Computed values

formula  case  functional  remark  distance of the departing oxygen atom from the attacked gallium atom [Å]  d(Ga–N) between the attacked atom and the N from the molecule [Å]  N–H distance (N from the molecule, H the transferred atom) [Å]  distance between the leaving O and the transferred H [Å]
amorphous-phase Ga₂O₃  reaction Ga-O + NH3 → Ga-NH2 + H-O of one molecule with one Ga-O bond, product of attack at the Ga of one GaO6 unit, on a typical 2.01 Å bond whose leaving O was shared by 3 Ga at 112° and 136° to it  r2SCAN+rVV10  a learned potential made the glass; other bonds change too  2.57  1.94  3.25  1.01